Task: estimate the SevenNet-0 (machine-learned potential) result for KLaSn2O6 [P4/mmm, No. 123].
Answer: G_H 73.86 GPa, isotropic Young's modulus in the Voigt–Reuss–Hill (VRH) scheme 188.1 GPa, C11 245.0 GPa, C12 74.57 GPa, C13 87.37 GPa and C33 256.5 GPa

Q: What does PBEsol give for Mg3Pb3S4Se2 [Cm]?
A: The theoretical direct gap E_g,dir is 1.184 eV.

Task: estimate the MACE-MPA-0 (machine-learned potential) result for MgSiN2 [P3m1, No. 156] (at the lattice parameters of MgGeN2).
Answer: lowest optical phonon frequency at Γ (imaginary shown as negative) 206.3 1/cm

Task: estimate the LDA result for TaVN2 [P-6m2, No. 187] (remark: doubtful).
Answer: D(E) averaged from about 0.2 eV below to about 0.2 eV above E_F 0.099 states/eV per atom

Q: What does r2SCAN give for B2 IrAl [Pm-3m, No. 221] (remark: doubtful)?
A: The D(E) averaged from about 0.2 eV below to about 0.2 eV above E_F is 0.215 states/eV per atom.

Q: What does HSEsol give for SnPSe3 [P2_1/c, No. 14] (-1% axial strain in the [100] direction)?
A: The theoretical direct gap E_g,dir is 2.028 eV.
In the lab, unstrained SnPSe3 (P21/c) shows a band gap of 1.73 eV (single crystal).

Task: estimate the PBEsol result for La2Mg17 [R-3m, No. 166].
Answer: formation energy per atom -0.1 eV atom⁻¹

Task: estimate the r2SCAN result for Ni3O4 [Fd-3m] (remark: doubtful: it includes the strain energy of another functional's geometry).
Answer: formation energy per atom -0.9 eV atom⁻¹

Task: estimate the LDA result for InVSe4 [P2_1/c, No. 14] (-1% axial strain in the [010] direction).
Answer: D(E) averaged from about 0.4 eV below to about 0.4 eV above E_F 0.548 states/eV per atom, near-E_F spin polarization 12.83 % and largest single-site spin moment (m_max) 1.680 Bohr magnetons

Task: estimate the rev-vdW-DF2 result for ScGe2SbTe5 [P3m1, No. 156] ((0001) in-plane biaxial strain of -0.75%) (remark: doubtful).
Answer: conduction-band effective mass 0.46 m0

Q: What does PBEsol give for a two-dimensional structure of GeSb2SeTe3 (isotropic in-plane strain of +1%)?
A: The lowest optical phonon frequency at Γ (imaginary shown as negative) is 39.11 1/cm.

Q: What does PBEsol give for WVN2 [P4/mmm, No. 123] (at the lattice parameters of ZrVN2) (remark: doubtful)?
A: The net magnetization is 0.2 Bohr magnetons per atom.

Task: estimate the PBE result for ordered In0.5Ga0.5N [P3m1, No. 156] ((11-20) in-plane biaxial strain of -3%) (remark: doubtful: the gap is so narrow that the bands may be inverted).
Answer: conduction-band effective mass 0.06 m0

Task: estimate the SCAN result for ordered CdS0.25Se0.5Te0.25 [Pm, No. 6].
Answer: formation energy per atom -0.6 eV atom⁻¹

Q: What does GFN1-xTB (tight binding) give for W2Mo2S7Se [Pm] (-1% biaxial strain in the (001) plane) (remark: doubtful: it relaxed to a cell whose proportions differ from the given one's by over 8%)?
A: The theoretical bandgap is 1.4 eV.

Q: What does PBEsol give for ordered ZnS0.5Se0.5 [P3m1, No. 156]?
A: The V/N is 21 Å³ per atom.

Task: estimate the PBEsol result for ScIn2AlO6 [P-6m2, No. 187].
Answer: theoretical direct gap E_g,dir 2.449 eV

Task: estimate the r2SCAN result for a two-dimensional structure of HfPtS2Se2 (isotropic in-plane strain of +1.6%) (remark: doubtful).
Answer: VBM depth below vacuum 6.2 eV

Task: estimate the GW (G₀W₀@LDA) result for KTaO3 [Pm-3m] (-2.4% biaxial strain in the (001) plane).
Answer: theoretical bandgap 3.7 eV
In the lab, unstrained KTaO3 (perovskite, cubic, Pm-3m) shows a band gap of 3.62 eV (286 K, second of two analyses, Faraday effect).

Task: estimate the PBE result for RbMnSn4 [Pnma, No. 62].
Answer: lattice parameter along the a axis 8.889 Å, unit-cell parameter b 4.508 Å and lattice constant c 19.61 Å

Q: What does PBE give for A15 Nb3Au (remark: doubtful: it includes the strain energy of another functional's geometry)?
A: The formation energy per atom is -0.1 eV atom⁻¹.

Task: estimate the MACE-MPA-0 (machine-learned potential) result for GaBiO4 [P3_121, No. 152].
Answer: bulk modulus B_0 24 GPa

Task: estimate the PBEsol result for a two-dimensional structure of ordered GeS1.5Se0.5 (at the lattice parameters of Sn2S3Se) (remark: doubtful).
Answer: E_vac − E_CBM 6.0 eV

Task: estimate the PBE result for WSiC2 [P6_3mc, No. 186].
Answer: theoretical density 8.296 g/cc, mean nearest-neighbour (NN) spacing 1.945 Å, lattice parameter along the a axis 3.109 Å, lattice constant c 11.28 Å and ⟨d⟩ from the W site to its 4 NNs 2.064 Å